Computed values

According to RPBE//rev-vdW-DF2, the dissociation of adsorbed SiH3OH into adsorbed SiH2OH and H on Mo(110) (remark: it probably has a faster way to split) has a barrier height from the adsorbed reactant to the transition state of 0.26 eV and a transition-state energy relative to the gas-phase reactant of -1.65 eV.
At the ωB97M-V//ωB97X-D3(BJ) level, the gas-phase dissociation C6HF5⁻ → C6HF4⁻ (SMILES Fc1[c]cc(F)c(F)c1F) + F (parent molecule: pentafluorobenzene) (remark: not checked against measurements) shows a fragmentation energy at 0 K of 3.05 eV.
At the HSE06 on r2SCAN+rVV10 geometries level, N substituting for O at the 180° domain wall on (010) in ferroelectric orthorhombic (Pca2_1) HfO2 (no sign change of the tetragonal X_2⁻ mode, polar layers in register, net charge -1, defect at fractional position (0.25, 0.75, 0.25) of the nonpolar parent, O site with CN = 3, wall area 106 Å² per defect, wall migration by the shift-inside path (O stays in its cation tetrahedron)) (remark: not checked against measurements; uncorrected for its images' field, which can attract the wall) shows a barrier to the wall stepping through the defect in the more favorable direction of 0.229 eV, a domain-wall step barrier through the defect, harder direction of 0.232 eV, a highest overall energy barrier for domain-wall motion past the defect in the easier direction of 0.660 eV and a maximum cumulative energy rise as the domain wall passes the defect, harder direction of 0.664 eV.
According to a collision-limit estimate on CCSD(T)//PBE0-D3(BJ), the gas-phase reaction Ti(OMe)3(OtBu) → Ti(OMe)3 + OtBu (remark: not checked against measurements) has an upper-bound log10 k(p→∞) at 200 °C, with k in s⁻¹ of -24.6, an upper-bound log10 k(p→∞) at 300 °C, with k in s⁻¹ of -16.5 and an upper-bound log10 k(p→∞) at 400 °C, with k in s⁻¹ of -10.9.
According to RPBE//rev-vdW-DF2, the surface reaction MoO(ads) → Mo(ads) + O(ads) on hexagonal MoSi2(10-11) with Si termination (remark: this method puts whole depositions too far uphill) has a ΔE_r (each adsorbed species calculated separately) of 0.25 eV.
According to rev-vdW-DF2, the reaction Al(CH3CH(CH2)CH3)3* → Al(CH3CH(CH2)CH3)2* + CH3CH(CH2)CH3* on Al/Ni-terminated NiAl(110) precovered with 3.0 (Cp) per nm² (lateral cell area: 1.64 nm²) (remark: this method missed its lab check on clean surfaces' barriers; it may split as it lands; the barrier may be too high, as the path starts above the reactants' lowest state; the saddle has no imaginary mode on a rigid slab) has a barrier height from the adsorbed reactant to the transition state of 1.81 eV.
According to r2SCAN molecular dynamics, the O primary knock-on atom (PKA) in Al2O3 (α-Al2O3 structure type, 4 coordinating Al atoms, supercell of 190 atoms at 0 K, momentum imparted along [-0.2 -0.8 1 -0.17], 61° from the vector to a coordinating atom, Al atom 3.1 Å ahead lying 0.9 Å off the recoil line) (remark: this method missed its lab check in oxides) has a displacement threshold T_d for residual damage of any type of 23.7 eV and a threshold displacement energy for Frenkel pair formation (not necessarily involving the struck atom) of 23.7 eV.
At the HSE06 on r2SCAN geometries level, an In atom (neighbours O at 2.15, 2.16, 2.17, 2.23, 2.26 and 2.34 Å; nearest metal Ga at 3.10 Å; 4.9 Å from the defect) at an O vacancy holding one H (charge 0; as H on metal; the missing O was bonded to 2 Ga and 1 Zn; nearest metals Ga at 1.7 Å, Ga at 2.0 Å, Zn at 2.2 Å, Ga at 3.3 Å and Ga at 3.3 Å) in amorphous phase of In-Ga-Zn-O with 1:4:1 cation stoichiometry (remark: a learned potential made the glass; it may ionize in a larger cell; this form is never the stable one in HSE06) shows a site-projected s spin magnetisation (PAW sphere) of 0.009 electrons, a p spin population ρ_p inside the atom's PAW sphere of 0.002 electrons and an atomic d spin population ρ_d within the PAW radius of 0.000 electrons.
According to rev-vdW-DF2 + harmonic transition-state theory, O penetration into Ta(110) (1.6 O nm⁻², initial state: lowest-energy site ≤ 2.15 Å deep, final state: lowest-energy site 2.15–4.3 Å deep) has a log10 k (k in s⁻¹) at 200 °C of 3.8, a log10 k (k in s⁻¹) at 300 °C of 5.4 and a log10 k (k in s⁻¹) at 400 °C of 6.5.
At the B2GP-PLYP-D3(BJ)//ωB97X-D3(BJ) level, gaseous AlHEt2 (name: diethylhydridoaluminium) (remark: not checked against measurements; the ion is at best metastable) shows an adiabatic electron affinity (AEA) of 0.06 eV and an anion VDE of 0.75 eV.
At the scalar-relativistic r2SCAN level, a homonuclear pair of neutral chlorine atoms in isolation (lowest electronic state identified) shows a HOMO level at 0.15 Å separation of -3.74 eV, a HOMO level at 0.2 Å separation of -3.22 eV, a HOMO level at 0.25 Å separation of -3.01 eV, a HOMO level at 0.3 Å separation of -2.30 eV, a HOMO level at 0.35 Å separation of -9.27 eV and a HOMO level at 0.4 Å separation of -8.01 eV.
At the LAK on r2SCAN geometries level, a Ga atom (neighbours O at 1.89, 1.93, 1.99, 2.03, 2.05 and 2.11 Å; nearest metal Ga at 2.86 Å; 4.51 Å from the defect) at an O vacancy (charge +1; the missing O was bonded to 2 Ga and 1 Zn; nearest metals Ga at 1.7 Å, Ga at 1.8 Å, Zn at 2.0 Å, In at 3.7 Å and Zn at 3.8 Å) in amorphous InGaZnO4 (a-InGaZnO4) (remark: a learned potential made the glass; this form is never the stable one in HSE06) shows a site-projected s spin magnetisation (PAW sphere) of 0.002 electrons, a p spin population ρ_p inside the atom's PAW sphere of 0.001 electrons and an atomic d spin population ρ_d within the PAW radius of 0.001 electrons.
At the r2SCAN-D4//PBE0-D3(BJ) level, the gas-phase reaction HfEt(NMe2)3 → HfH(NMe2)3 + C2H4 (remark: not checked against measurements) shows a molar enthalpy of reaction, Δ_rH_m, at 298 K of 121.1 kJ mol⁻¹.
According to r2SCAN+rVV10, CH3F adsorbed on fluorinated monoclinic HfO2(-111), with 18.3 F per nm² (coverage 0.76 per nm², intact) (remark: the surface is metastable, as it has a lower form; a bond of the surface opens) has a net atoms-in-molecules (Bader) charge on the adsorbate of 0.05 e and a vacuum level shift ΔE_vac due to adsorption of -0.51 eV.
At the r2SCAN level, tetragonal P42/nmc ZrO2 with Mg and Nb substituting 3.12% and 6.25% of the cations, respectively (no applied stress, one SQS realization with cell contents Zr29Nb2MgO64) (remark: not checked against measurements) shows a tr(ε_∞)/3 of 5.09.
According to ωB97M-V/SMD//B3LYP-D4, HF2⁻-induced Ge–O bond breaking in the oxidized-SiGe model compound Ge(OH)2F-OSiH3 in water (with 3 extra explicit water molecules and 1 M etchant, via an associative route) (remark: this method missed its lab check) has an electronic energy of the entrance-channel complex relative to the separated-reactant asymptote of -57.5 kJ mol⁻¹, an electronic energy of the first saddle point (Ge–F bond formation) measured from the separated reactants of -53.3 kJ mol⁻¹, an electronic energy of the first intermediate (adduct) relative to the separated reactants of -98.0 kJ mol⁻¹, an electronic energy of the second transition state relative to the separated reactants (Ge-F forms and H transfer) of -60.8 kJ/mol, a ΔE_elec of INT2 (adduct) vs. separated reactants of -83.9 kJ mol⁻¹ and an electronic energy change from the separated reactants to transition state 3 (hydrogen transfer) of -83.4 kJ mol⁻¹.